Computed values

Task: estimate the DD-PBE0 on HSE06 geometries result for the complex formed by a substitutional Al impurity at the Zr site and a substitutional C impurity at the O site in baddeleyite (ZrO2) (charge +2, spin 1/2, on the O site with 3 Zr at a mean 2.09 Å, about C1 symmetry, nucleus: Zr with 6 O at 2.02 to 2.29 Å and 1 C at 2.63 Å, 2.63 Å from the atom with the most spin) (remark: the isotropic part lacks core polarization).
Answer: ⁹¹Zr dipolar hyperfine term T (A∥ = a_iso + 2T) -8.00 MHz

Q: What does DD-PBE0 on HSE06 geometries give for the complex formed by a substitutional F impurity at the O site and a substitutional La impurity at the Hf site in HfZrO4 in Pc, No. 7 (polar orthorhombic phase, Hf and Zr in alternate (001) planes, charge -1, spin 1/2, on the O site with 1 Hf and 2 Zr at a mean 2.11 Å, about C1 symmetry, nucleus: Zr with 7 O at 2.07 to 2.21 Å, 3.31 Å from the atom with the most spin) (remark: hardly checked against measurements for such a metal; the orbital term is left out, and may be large; the isotropic part lacks core polarization)?
A: The ⁹¹Zr dipolar hyperfine term T (A∥ = a_iso + 2T) is -3.37 MHz.